First-principles data

## an O vacancy near the interface of amorphous HfO2 on amorphous SiO2, 5.5 Å into the amorphous HfO2 from interface 1, at a site bonded to 3 Hf
HSE06 results
remark: one site in one model; this method missed its lab check
vertical charge transition level above the VBM of amorphous HfO2 (charge +1 → 0): 5.32 eV
E(q = 0, geometry of q = +1) − E(q = 0, relaxed geometry): 0.97 eV
vertical charge transition level above the VBM of amorphous HfO2 (charge 0 → +1): 3.21 eV
E(q = +1, geometry of q = 0) − E(q = +1, relaxed geometry): 1.14 eV
mass-weighted distortion ΔQ (+1/0): 5.6 amu^½ Å